Simulation summary

Q: What does r2SCAN+rVV10 with HSE06 band edges give for cubic SiGe (110) with a cubic CuBr (110) overlayer (remark: not checked against measurements)?
A: The band offset VBM(CuBr) − VBM(SiGe) is -0.80 eV and the band offset CBM(CuBr) − CBM(SiGe) is 0.38 eV.

Q: What does r2SCAN+rVV10 with HSE06 band edges give for orthorhombic Ag2BaSnSe4 (100) with a hexagonal Si3N4 (10-10) overlayer?
A: The band offset VBM(Si3N4) − VBM(Ag2BaSnSe4) is -1.19 eV and the band offset CBM(Si3N4) − CBM(Ag2BaSnSe4) is 3.73 eV.

Q: What does r2SCAN+rVV10 with HSE06 band edges give for F-43m AlSb(110) on Fm-3m RbI(100)?
A: The band offset VBM(AlSb) − VBM(RbI) is 2.10 eV and the band offset CBM(AlSb) − CBM(RbI) is -0.95 eV.

Q: What does r2SCAN+rVV10 with dielectric-dependent hybrid r2SCAN band edges give for tetragonal CuInSe2 (110) with a cubic CuI (110) overlayer (remark: not checked against measurements)?
A: The band offset VBM(CuI) − VBM(CuInSe2) is -0.17 eV and the band offset CBM(CuI) − CBM(CuInSe2) is 1.99 eV.